PtS2 in P-3m1, sheet, 3 layers; optB88-vdW; me* 0.37 mₑ
BiSb3Se3Te3 in Cm, neutral Te interstitial, 30-atom cell; PBE+D3(BJ); largest displacement of a host atom 1.458 Å
ZnO, (10-10) film, about 11 Å thick, with Cd for the outermost Zn; HSE06@PBE; calculated VBM–CBM gap 1.98 eV
MgSnP2 in I-42d, (110) surface, 6.3 Å film; PBEsol; valence band maximum below the vacuum level 5.19 eV
TaSiC2 in P6_3mc, neutral vacant C site (VC) (next to 3 Si and 1 Ta), 32-atom cell; PBEsol; mean outward relaxation of the nearest neighbours around the defect -0.114 Å; largest displacement of a host atom 0.323 Å
β-silicon nitride, (0001) surface, 7.2 Å film; LDA; surface energy 3.14 J m⁻² [measured: Si3N4 (phase not stated): mean surface energy 1.8 J/m² (clean powder)]
GaAlO3 in R3c, (11-20) surface, 4.9 Å film; PBE+D3 (remark: doubtful: it includes the strain energy of another functional's geometry); surface energy 1.97 J m⁻²
Ga3Al4PAs6 in Cm; PBE; atomic volume 23.2 Å^3/atom